First-principles data

lone palladium adatom on suspended monolayer 1H-MoS2 with a molybdenum monovacancy, at the top of the penetration barrier
functional: r²SCAN+rVV10
sheet deformation energy: 0.18 eV

yttrium–germanium co-doped tetragonal ZrO2 (P42/nmc), on 6.25% and 3.12% of cation sites respectively, with 1.56% of O sites vacant as compensation, zero stress, one Zr29Y2GeO63 special quasirandom structure (SQS)
functional: r²SCAN+rVV10
crystal volume per cation-sublattice site: 33.61 Å^3

Ga DB (As_2O back-bonded) near Al2O3/In0.5Ga0.5As(001) with cation termination, 0.5 Å into the In0.5Ga0.5As from interface 2, the lower cation-terminated (001) face of In0.5Ga0.5As against Al2O3, total charge 0, reaction: Ga-H + H2O → Ga-OH + H2
functional: DFT-r2SCAN
remark: one path at one site in one model; an end point may not be fully relaxed; more than one step, with one saddle converged; the path dips below its end; the products have a lower arrangement; only H's modes are counted, with one too many at the saddle; not checked against measurements
vibrational zero-point term in the forward activation barrier for ¹H: -0.046 eV
ΔZPE of the forward barrier for D: -0.032 eV
change in reverse barrier height due to zero-point energy, H case: 0.083 eV
ΔZPE‡_rev (D): 0.059 eV
reaction-energy shift from zero-point motion for ¹H: -0.129 eV
ΔZPE of reaction for D: -0.091 eV

AlZr₃ (space group #221), Cl substituting for Al in an off-center position
functional: DFT-r2SCAN
relaxation volume V_rel calculated with a supercell of 216 lattice sites: 9.9 Å^3
nearest defect atom–Zr distance: 2.61 angstrom
distance of the Cl defect atom from the centre of its site: 1.06 angstrom
Q_Bader(Cl), defect atom: -1.02 e

amorphous InGaZnO4 (a-InGaZnO4), In atom (neighbours O at 2.08, 2.12, 2.21 and 2.23 Å; nearest metal Zn at 2.84 Å; 1.8 Å from the defect) with the most spin in its sphere at an O vacancy (charge +1; the missing O was bonded to 3 In and 1 Zn; nearest metals In at 1.8 Å, Zn at 1.9 Å, In at 2.5 Å, In at 2.6 Å and Ga at 3.5 Å)
functional: HSE06 on r²SCAN geometries
remark: not checked against measurements; a learned potential made the glass; this method's Ga and In couplings were 30 to 70% too small in two measured radicals; the isotropic part lacks core polarization; this form is never the stable one in HSE06
¹¹⁵In isotropic hyperfine coupling constant: 3223 MHz
smallest-magnitude eigenvalue of the In-115 hyperfine matrix: 3117 MHz
intermediate-magnitude principal value of the ¹¹⁵In hyperfine tensor: 3119 MHz
largest-magnitude eigenvalue of the In-115 hyperfine matrix: 3433 MHz

single gas-phase pair of neutral Rb and Mo atoms, vs. E_cm, classical scattering on the repulsive part of V(r), lowest state found
functional: scalar-relativistic LDA
remark: not checked against measurements
elastic momentum-transfer cross section Q_m at 100 eV: 4.83 Å²
elastic momentum-transfer cross section Q_m at 300 eV: 3.05 Å²
elastic momentum-transfer cross section Q_m at 1000 eV: 1.64 Å²
elastic momentum-transfer cross section Q_m at 3000 eV: 0.852 Å²

a-HfO2 with a surface OH coverage of 6.7 per nm², reaction O-H* + Hf(MeCp)2Me(OMe) → O-Hf(MeCp)2(OMe)* + CH4 (Hf(MeCp)2Me(OMe) = methoxo(methyl)bis(methylcyclopentadienyl)hafnium) at a full inhibitor layer of aniline (bound by aniline + OH* → C6H6N* + H2O; 4.2 per nm²), less one molecule per cell,, 1.19 nm² slab cell, gas phase at 10 Pa
functional: transition-state theory on rev-vdW-DF2//r²SCAN+rVV10
remark: not checked against measurements; a surface atom is drawn up, over an unknown barrier; an unconfirmed saddle; one patch of a glass that a learned potential made; with estimated vibrations
lg(r_net / s⁻¹) per site, competing pathways excluded, T = 150 °C: -24.2
lg(r_net / s⁻¹) per site, competing pathways excluded, T = 250 °C: -20.5
lg(r_net / s⁻¹) per site, competing pathways excluded, T = 350 °C: -18.0

ZnO, N incorporated on the O sublattice, charge 0, spin 1/2, about Cs symmetry, nucleus: O with 4 Zn at 1.96 to 1.98 Å, 3.27 Å from the atom with the most spin, mean of 2 alike
functional: PBEsol on HSE06 geometries
remark: its structure isn't quite that of the measured centre
a_iso(¹⁷O): 1.52 MHz
anisotropic ¹⁷O hyperfine coupling constant b (A∥ = a + 2b): -1.13 MHz
¹⁷O NQCC: -0.31 MHz
net unpaired spin inside the atomic Voronoi polyhedron: 0.004 electrons

Nb3Al2C (space group #213), at the r2SCAN equilibrium geometry
functional: r²SCAN + Boltzmann transport with a constant mean free path
remark: not checked against measurements
Δρ_⊥/ρ_0 (orbital, averaged over three axes, Bλ = 100 T·nm): 4.0 %
Δρ_⊥/ρ_0 (orbital, averaged over three axes, Bλ = 1000 T·nm): 140 %
longitudinal orbital magnetoresistance Δρ/ρ at Bℓ = 100 T nm, averaged over three axes: 1.5 %
longitudinal orbital magnetoresistance Δρ/ρ at Bℓ = 1000 T nm, averaged over three axes: 25 %

a-Ta2O5 with a surface OH coverage of 4.7 per nm², tricarbonyl(trimethylenemethane)ruthenium adsorbed on a full inhibitor layer of ethanol (bound by EtOH + OH* → C2H5O* + H2O; 4.7 per nm²), surface cell area 1.27 nm²
functional: transition-state theory on optB88-vdW//r²SCAN+rVV10
remark: not checked against measurements; one patch of a glass that a learned potential made; the slab has a lower form; with estimated vibrations
log10 of the first-order rate constant for molecular desorption in s⁻¹ at 150 °C: 10.9
log10 of the first-order rate constant for molecular desorption in s⁻¹ at 250 °C: 12.2
log10 of the first-order rate constant for molecular desorption in s⁻¹ at 350 °C: 13.1

bare Ru(0001), ordered monolayer of the phosphonic acid C12H27O3P (R-PO(OH)2 → RPO3* + H2, R = dodecyl), 3.97 molecules per nm², 1 per cell
functional: rev-vdW-DF2
remark: this kind of calculation missed its lab check
SAM thickness (uncoated surface's top atom to molecules' top atom, H atoms excluded): 13.9 angstrom

TiO2 in the rutile structure with La on 2 of the Ti sites and H on 2 of the interstitial sites in 8 formula units, lowest-energy arrangement identified, zero stress, space group P1, ideal rutile cell setting with a ≤ b
functional: DFT-PBEsol
remark: not checked against measurements; the rutile cell is probably only metastable; the rutile cell is partly reconstructed
a: 5.086 angstrom
b-axis length: 5.417 angstrom
c lattice parameter: 3.028 angstrom
V_f.u.: 39.99 Å^3
max(abs(α − 90°), abs(β − 90°), abs(γ − 90°)): 15.5 °

alpha-quartz SiO2 (space group P3221), B on Si's site next to C on O's site, charge -1, spin 1, about C1 symmetry, nucleus: O with 2 Si at 1.60 to 1.63 Å, 2.78 Å from the atom with the most spin
functional: r²SCAN on HSE06 geometries
remark: in a test radical the isotropic part was over 25% off the all-electron value
a_iso(¹⁷O): -15.1 MHz
anisotropic ¹⁷O hyperfine coupling constant b (A∥ = a + 2b): -2.07 MHz

Mo (space group Im-3m), free-standing 0.94 nm diameter [111] nanowire, 12 atoms per repeat, 300 K, current along the wire, by projection on atomic spheres
functional: DFT-r2SCAN
remark: magnetic here, unlike the bulk, perhaps spuriously; functionals differ widely on its moments; another spin state competes; the k-mesh may miscount a channel
G_undercoordinated/G_total (ballistic): 88.0 %

ordered Hf0.5Zr0.5O2 (space group #7), Zr vacancy, polar orthorhombic, layer-by-layer Hf/Zr ordering on (001), defect charge -2
functional: DFT-r2SCAN
remark: such values missed their lab check
initial-state O 1s core-level binding energy shift relative to the pristine crystal for an atom 3.2 Å from the defect center: -0.18 eV
initial-state O 1s BE shift vs. pristine bulk (one atom at 3.6 Å from the defect center, lower-valued of 2 distinct environments there): -0.36 eV
O 1s BE(defective) − BE(pristine), initial state only, single atom, higher-valued of 2 kinds of site at 3.6 Å from the defect centre: -0.13 eV

CoSi2 (space group #225), gold impurity atoms dissolved, element-rich limits at μ_i = μ_i(pure element) or where a vacancy formation energy reaches zero, other compounds neglected
functional: PBEsol on r²SCAN geometries
remark: not checked against measurements; a lower, disordered structure isn't counted; this route is in doubt
equilibrium activation energy for diffusion by the interstitial mechanism, relative to its most stable site (Co-rich limit): 3.11 eV
equilibrium activation energy for diffusion by the interstitial mechanism, relative to its most stable site (Si-rich limit): 4.16 eV

Pca2₁ HfO2 with 12.5% Al on cation sites, compensated by vacancies on 3.12% of O sites, (001) film, ε_xx = ε_yy = 0%, single SQS cell (Hf28Al4O62)
functional: r²SCAN+rVV10
remark: a more distorted form of the stress-free polar phase is lower
average AIM (Bader) charge of Al: 2.59 e
average AIM (Bader) charge of Hf: 2.72 e
average AIM (Bader) charge of O: -1.40 e

amorphous MoO3 with 4.1 × 10¹⁴ OH/cm² (model of Mo native oxide), reaction MoO2Cl2 → MoO2Cl* + Cl*, 1.46 nm² slab cell, gas phase at 10 Pa
functional: transition-state theory on r²SCAN+rVV10
remark: this method missed its lab check on sticking probabilities; a lower path may exist; from a constrained structure, not a true saddle; one patch of a glass that a learned potential made; with estimated vibrations
log10 of the frequency factor for reaction of the adsorbed molecule in s⁻¹ at 250 °C: 13.2
log10(k/s⁻¹) from the adsorbed state at 250 °C: 8.6

cubic Y2O3 (space group Ia-3), Sn on Y's site, on the 8a site with 6 O neighbours at a mean 2.28 Å
functional: r²SCAN with HSE06 band edges
remark: the host's gap may be too narrow; this method missed its lab check
ε(+/-) − E_v: 4.01 eV
E_c − ε(+/-): 1.64 eV

polar orthorhombic (Pca21) HfO2 with Ce on 6.25% of the cation sites, clamped to the polar phase's (111) plane at +1% biaxial strain, in its own lowest orientation, one quasi-random Hf30Ce2O64 cell
functional: DFT (LDA)
remark: not checked against measurements
shortest pseudocubic lattice parameter: 5.030 angstrom
intermediate axis length of the pseudocubic unit cell: 5.046 angstrom
longest pseudocubic lattice parameter: 5.220 angstrom

SiMe3(OH) adsorbed on bare C54-TiSi2(001), molecular adsorbate, areal density 0.64 nm⁻²
functional: r²SCAN+rVV10
remark: the thin slab distorts; the surface is metastable, as it has a lower form
closest bonding distance of adsorbate O to surface Ti: 2.14 angstrom
largest Δr(Si–O) upon adsorption: 0.045 angstrom
largest Δr(O–H) upon adsorption: 0.014 angstrom
largest Δr(Si–C) upon adsorption: -0.012 angstrom

gas-phase EI fragmentation pathway TaClBr + e⁻ → TaCl + Br⁺ + 2e⁻
functional: CCSD(T)//ωB97X-D3(BJ)
remark: not checked against measurements; includes a large, rough spin-orbit shift; a ground state's spin is unsure
thermodynamic energy threshold E_thr at 0 K: 16.01 eV

O⁻ formation from gaseous NiOI by electron-induced ion-pair dissociation, leaving NiI⁺
functional: ωB97M-V//ωB97X-D3(BJ)
remark: not checked against measurements; unsure, as CCSD(T) disagrees; a ground state's spin is unsure
thermodynamic energy threshold E_thr at 0 K: 10.08 eV

180° ferroelectric domain wall lying in the (10-10) plane of wurtzite Al0.667Gd0.333N, IDB*-type inversion domain wall (zigzag), one random occupation of a 216-site cell
functional: HSE06 on r²SCAN+rVV10 geometries
remark: not checked against measurements; the walls aren't all flat
domain wall energy: 95 mJ/m²
average Peierls-type barrier for one-step motion of a flat domain wall: 371 mJ/m²

fluorinated α-Al2O3(0001), with 15.3 F per nm², ligand transfer F* + SiCl2(CH3)2 → Cl* + SiFCl(CH3)2, which hands Cl to a top Al atom (originally bonded to 3 O and 3 F), 1.37 nm² cell
functional: HSE06-D3(BJ)//r²SCAN+rVV10
remark: not checked against measurements; a surface atom is also pulled from its site
reaction energy from the separated reactants to the adsorbed products, before desorption: 1.44 eV

gas-phase DEA reaction TaCl2Br2 + e⁻ → TaClBr2 + Cl⁻
functional: ωB97M-V//ωB97X-D3(BJ)
remark: not checked against measurements; a ground state's spin is unsure
thermodynamic energy threshold E_thr at 0 K: 0.86 eV

SiCl4 adsorbed on the Si-terminated HfSi(210) surface (b < c < a)
functional: rev-vdW-DF2
adsorption zero-point energy difference, adsorbed minus free state: 0.01 eV
q_Bader(ads): -0.11 e
adsorption-induced work function change at a coverage of one adsorbate per 1.07 nm²: -0.42 eV
wavenumber of the stiffest harmonic adsorbate mode: 593 1/cm

gaseous CH2CO, 10 Pa in 100 Pa N2
functional: unimolecular rate theory on CCSD(T)//PBE0-D3(BJ)
remark: the same calculation in ωB97M-V missed its lab check on main-group rates; faster routes may be missing; the fastest channel needs a change of spin, so may be far slower
common logarithm of the upper bound to the total one-step unimolecular thermal decomposition rate in s⁻¹ at 100 °C: -30.7
common logarithm of the upper bound to the total one-step unimolecular thermal decomposition rate in s⁻¹ at 200 °C: -21.6
common logarithm of the upper bound to the total one-step unimolecular thermal decomposition rate in s⁻¹ at 300 °C: -15.6
common logarithm of the upper bound to the total one-step unimolecular thermal decomposition rate in s⁻¹ at 400 °C: -11.5

gaseous CFBr3, name: tribromofluoromethane
functional: PBE0-D3(BJ)//ωB97X-D3(BJ)
remark: not checked against measurements
adiabatic ionization energy (AIE) including structural rearrangement of the cation: 10.10 eV
vertical electron affinity (VEA): 0.51 eV
adiabatic electron affinity: 1.47 eV
first VDE of the corresponding monoanion: 2.91 eV

wurtzite Al0.75Sc0.25N with Gd on 8.33% of the cation sites, stress-free, one quasi-random Al32Sc12Gd4N48 cell, single domain
functional: DFT (LDA)
remark: not checked against measurements
elastic tensor component C11: 286 GPa
elastic tensor component C12: 153 GPa
elastic tensor component C13: 133 GPa
elastic tensor component C33: 213 GPa
elastic tensor component C44: 91 GPa

SiH4 on fluorinated rutile TiO2(110) (5.2 terminal F and 5.2 bridging F per nm²), coverage 0.87 per nm², reacted: split into SiH2F2 (with F2 from the surface, unbound) and H2 (unbound), 2 Si-H bonds opened and 1 H-H bond formed
functional: rev-vdW-DF2//r²SCAN+rVV10
remark: not checked against measurements; electrons probably enter the slab's conduction band, so it's sensitive to the cell and method; depends on the slab's thickness; the surface is metastable, as it has a lower form; other products may be lower
energy change on reactive adsorption of the gas-phase molecule (negative if exothermic): -2.35 eV

an extra Mg atom in amorphous Al3O3N, Fermi level at mid-gap
functional: PBEsol on r²SCAN geometries
remark: not checked against measurements; a learned potential made the glass
most stable charge state: 2 e